| Compound | Space group | Case | Method | Remark | Result | observed |
|---|---|---|---|---|---|---|
| Mg3SbAs | R-3 | - | r²SCAN+rVV10 | - | computed band gap 0.88 eV | - |
| monoclinic Ni₃Fe₂O₆ | C2/m | - | r²SCAN+U | - | mean atomic volume 9.9 Å3/atom | - |
| BaMnS3 | P63/mmc | - | PBE | - | computed band gap 0.10 eV | - |
| orthorhombic lead(II) sulfide | Cmcm | - | r2SCAN | - | ΔE_f -0.64 eV per atom | PbS (Fm-3m): formation enthalpy -100 kJ/mol, or -0.518 eV/atom (298 K) |
| orthorhombic GdB₂C | Cmmm | - | r2SCAN | - | ΔE_f -0.51 eV per atom | - |
| tetragonal UMnSi₃ | I4mm | - | r2SCAN | the magnetic order is undecided | total magnetic moment per atom 0.25 Bohr magnetons per atom | - |
| RhIr2Si2 | P-3m1 | no spin | PBE | - | calculated density 12.62 g cm⁻³; crystal binding energy relative to isolated atoms 6.60 eV per atom; total density of states (TDOS) at E_F 0.22 per eV per atom | - |
| (SOCl2)(PO2Cl3) | P1 | - | r²SCAN+rVV10 | - | calculated density 2.14 g cm⁻³; ΔE vs. competing phases 150 meV per atom; crystal binding energy relative to isolated atoms 3.09 eV per atom | - |
| Sr3GeO | Pnma | - | r²SCAN+rVV10 | - | ΔE_f -1.64 eV per atom | - |
| tetragonal KGe₂Cl₅ | I4/mcm | - | HSE06 | - | computed band gap 3.49 eV | - |
| RbTlBr3 | C2 | - | r²SCAN+rVV10 | - | total magnetic moment per atom 0.00 Bohr magnetons per atom | - |
| rhombohedral Ba₂TiReO₆ | R-3m | - | r2SCAN | - | largest local moment 1.18 μB; saturation magnetic polarisation J_s 0.00 T; unsigned degree of spin polarisation at E_F 0.0 %; energy gain of the FM state over the most stable alternative spin configuration -49.4 meV per magnetic atom | - |
| SrIr2As2 | I4/mmm | no spin | r2SCAN | - | K_0 98 GPa | - |
| orthorhombic CaBeC | Pnma | - | r2SCAN | - | computed smallest direct band-gap energy E_g,dir 1.25 eV | - |
| double perovskite Sr₂FeOsO₆ | - | - | r2SCAN | - | largest local moment 3.82 μB; saturation magnetic polarisation J_s 0.00 T; energy gain of the FM state over the most stable alternative spin configuration -161 meV per magnetic atom | - |
| monoclinic Na₂Ti₂TeO₈ | C2/m | - | r2SCAN | - | total magnetic moment per atom 0.00 Bohr magnetons per atom | - |